Calculated properties

| formula | case | method | remark | result |
|---|---|---|---|---|
| non-crystalline InGaZnO₄ | In atom (bonded to 6 O; 3.99 Å from the defect) at an O vacancy holding two H (charge 0; as two H on metals; the missing O was bonded to 3 In and 1 Zn; nearest metals In at 1.8 Å, Zn at 2.0 Å, In at 2.2 Å, In at 2.6 Å and Ga at 3.5 Å) | LAK on r²SCAN geometries | such values missed their lab check, which had only other elements; a learned potential made the glass; includes a lasting rearrangement of the glass | quadrupole coupling C_Q of ¹¹⁵In -289 MHz |
| non-crystalline In-Ga oxide of metal composition In:Ga = 1:1 | In atom (bonded to 5 O; 2.92 Å from the defect) at an O vacancy (charge 0; the missing O was bonded to 1 In and 2 Ga; nearest metals Ga at 1.7 Å, Ga at 1.7 Å, In at 2.5 Å, In at 2.9 Å and Ga at 3.2 Å) | HSE06 on r²SCAN geometries | such values missed their lab check, which had only other elements; a learned potential made the glass | quadrupole coupling C_Q of ¹¹⁵In -230 MHz |
| amorphous phase of In-Ga-Zn-O with 5:1:6 cation stoichiometry | In atom (bonded to 4 O; to 5 O without the defect; 3.34 Å from the defect) at an O vacancy (charge 0; the missing O was bonded to 3 In; nearest metals In at 1.3 Å, In at 2.2 Å, In at 3.0 Å, Zn at 3.3 Å and In at 3.3 Å) | r2SCAN | such values missed their lab check, which had only other elements; a learned potential made the glass; includes a lasting rearrangement of the glass | quadrupole coupling C_Q of ¹¹⁵In 221 MHz; field-gradient asymmetry η 0.51 |
| non-crystalline In-Ga oxide of metal composition In:Ga = 3:1 | In atom (bonded to 6 O; 2.87 Å from the defect) at interstitial H (charge -1; as H on metal; nearest metals Ga at 1.7 Å, In at 1.7 Å, Ga at 2.6 Å, In at 2.9 Å and In at 3.4 Å) | r2SCAN | such values missed their lab check, which had only other elements; a learned potential made the glass; usually not the lowest form at this charge; includes a lasting rearrangement of the glass; the sign means little, as η is near 1 | quadrupole coupling C_Q of ¹¹⁵In 131 MHz; field-gradient asymmetry η 0.96 |
| non-crystalline In₂O₃ | In atom (bonded to 5 O at 2.07 to 2.32 Å) (the higher in coupling of 2 such), quenched structure 2, no defects | LAK on r²SCAN geometries | such values missed their lab check, which had only other elements; a learned potential made the glass; the sign means little, as η is near 1 | quadrupole coupling C_Q of ¹¹⁵In 201 MHz |
| amorphous In-Ga-Zn oxide (In:Ga:Zn = 5:1:3) | In atom (bonded to 5 O; 3.14 Å from the defect) at interstitial H (charge -1; as a hydroxyl; nearest metals Zn at 2.6 Å, In at 2.8 Å, In at 2.9 Å, In at 3.1 Å and In at 3.1 Å) | LAK on r²SCAN geometries | such values missed their lab check, which had only other elements; a learned potential made the glass; metals trap two of the electrons, and in HSE06 such forms are almost never as stable as charge +1; includes a lasting rearrangement of the glass | quadrupole coupling C_Q of ¹¹⁵In -183 MHz |
| amorphous phase of In-Ga-Zn-O with 2:1:1 cation stoichiometry | In atom (with a share of the trapped electrons; neighbours O at 2.16, 2.21, 2.22 and 2.34 Å; nearest metal In at 2.83 Å; 3.59 Å from the defect) at interstitial H (charge -1; as a hydroxyl; nearest metals Zn at 2.3 Å, In at 2.6 Å, In at 2.7 Å, In at 3.0 Å and In at 3.0 Å) | LAK on r²SCAN geometries | such values missed their lab check, which had only other elements; a learned potential made the glass; it may ionize in a larger cell; metals trap two of the electrons, and in HSE06 such forms are almost never as stable as charge +1 | quadrupole coupling C_Q of ¹¹⁵In -228 MHz; field-gradient asymmetry η 0.54 |
| amorphous In-Ga-Zn oxide (In:Ga:Zn = 3:1:1) | In atom (bonded to 6 O; 3.09 Å from the defect) at interstitial H (charge -1; as a hydroxyl; nearest metals Zn at 2.3 Å, Zn at 2.5 Å, In at 2.5 Å, In at 2.8 Å and Ga at 3.0 Å) | LAK on r²SCAN geometries | such values missed their lab check, which had only other elements; a learned potential made the glass; metals trap two of the electrons, and in HSE06 such forms are almost never as stable as charge +1; includes a lasting rearrangement of the glass | quadrupole coupling C_Q of ¹¹⁵In -184 MHz |
| amorphous phase of In-Ga-Zn-O with 10:1:1 cation stoichiometry | In atom (bonded to 5 O; 3.51 Å from the defect) (the higher in coupling of 2 such) at interstitial H (charge +1; as a hydroxyl; nearest metals In at 2.5 Å, In at 2.7 Å, Zn at 2.7 Å, In at 2.9 Å and In at 3.1 Å) | HSE06 on r²SCAN geometries | such values missed their lab check, which had only other elements; a learned potential made the glass | quadrupole coupling C_Q of ¹¹⁵In 189 MHz |
| non-crystalline In-Ga oxide of metal composition In:Ga = 1:5 | In atom (bonded to 5 O; to 6 O without the defect; 3.08 Å from the defect) at interstitial H (charge +1; as a hydroxyl; nearest metals Ga at 2.3 Å, Ga at 2.4 Å, Ga at 2.5 Å, In at 3.1 Å and In at 3.2 Å) | r2SCAN | such values missed their lab check, which had only other elements; a learned potential made the glass | quadrupole coupling C_Q of ¹¹⁵In -355 MHz; field-gradient asymmetry η 0.33 |
| amorphous phase of In-Ga-Zn-O with 3:1:2 cation stoichiometry | In atom (bonded to 5 O at 2.04 to 2.35 Å), quenched structure 4, no defects | r2SCAN | such values missed their lab check, which had only other elements; a learned potential made the glass | quadrupole coupling C_Q of ¹¹⁵In 405 MHz; field-gradient asymmetry η 0.61 |
| amorphous phase of In-Ga-Zn-O with 1:3:6 cation stoichiometry | In atom (bonded to 4 O; to 5 O without the defect; 3.66 Å from the defect) at interstitial H (charge -1; as H on metal; nearest metals Ga at 1.6 Å, Zn at 1.9 Å, Ga at 2.5 Å, Zn at 3.2 Å and Zn at 3.5 Å) | LAK on r²SCAN geometries | such values missed their lab check, which had only other elements; a learned potential made the glass; usually not the lowest form at this charge | quadrupole coupling C_Q of ¹¹⁵In 241 MHz |
| non-crystalline In-Zn oxide of metal composition In:Zn = 5:1 | In atom (bonded to 5 O; to 6 O without the defect; 2.50 Å from the defect) at an O vacancy holding one H (charge +1; as H on metal; the missing O was bonded to 4 In; nearest metals In at 2.2 Å, In at 2.3 Å, In at 2.5 Å, In at 2.7 Å and Zn at 2.9 Å) | r2SCAN | such values missed their lab check, which had only other elements; a learned potential made the glass; the sign means little, as η is near 1 | quadrupole coupling C_Q of ¹¹⁵In -235 MHz; field-gradient asymmetry η 0.95 |
| amorphous phase of In-Ga-Zn-O with 4:2:3 cation stoichiometry | In atom (bonded to 5 O; 3.92 Å from the defect) at an O vacancy holding two H (charge 0; as two H on metals; the missing O was bonded to 3 In; nearest metals In at 1.9 Å, In at 2.2 Å, In at 2.3 Å, Zn at 2.9 Å and Zn at 3.2 Å) | LAK on r²SCAN geometries | such values missed their lab check, which had only other elements; a learned potential made the glass | quadrupole coupling C_Q of ¹¹⁵In -187 MHz |
| non-crystalline In-Zn oxide of metal composition In:Zn = 1:3 | In atom (bonded to 6 O; 2.79 Å from the defect) at interstitial H (charge -1; as H on metal; nearest metals Zn at 1.6 Å, Zn at 1.7 Å, In at 2.7 Å, Zn at 2.7 Å and In at 2.8 Å) | HSE06 on r²SCAN geometries | such values missed their lab check, which had only other elements; a learned potential made the glass; usually not the lowest form at this charge | quadrupole coupling C_Q of ¹¹⁵In -87 MHz |
| amorphous In-Ga-Zn oxide (In:Ga:Zn = 4:1:1) | In atom (bonded to 5 O and 1 H; to 6 O without the defect; 2.25 Å from the defect) at an O vacancy holding one H (charge +1; as H on metal; the missing O was bonded to 3 In and 1 Ga; nearest metals In at 2.2 Å, In at 2.2 Å, In at 2.3 Å, Ga at 2.4 Å and In at 3.1 Å) | HSE06 on r²SCAN geometries | such values missed their lab check, which had only other elements; a learned potential made the glass; the sign means little, as η is near 1 | quadrupole coupling C_Q of ¹¹⁵In 134 MHz |
| amorphous phase of In-Ga-Zn-O with 2:2:1 cation stoichiometry | In atom (neighbours O at 2.16, 2.17, 2.23, 2.25 and 2.34 Å; H at 1.84 Å; nearest metal Ga at 3.19 Å; 1.84 Å from the defect) at interstitial H (charge -1; as H on metal; nearest metals In at 1.8 Å, In at 1.9 Å, Ga at 2.7 Å, Ga at 3.2 Å and In at 3.4 Å) | LAK on r²SCAN geometries | such values missed their lab check, which had only other elements; a learned potential made the glass; usually not the lowest form at this charge; the sign means little, as η is near 1 | quadrupole coupling C_Q of ¹¹⁵In -181 MHz; field-gradient asymmetry η 0.91 |
| non-crystalline In-Zn oxide of metal composition In:Zn = 1:1 | In atom (bonded to 6 O at 2.12 to 2.28 Å), quenched structure 1, no defects | r2SCAN | such values missed their lab check, which had only other elements; a learned potential made the glass | quadrupole coupling C_Q of ¹¹⁵In -92 MHz; field-gradient asymmetry η 0.67 |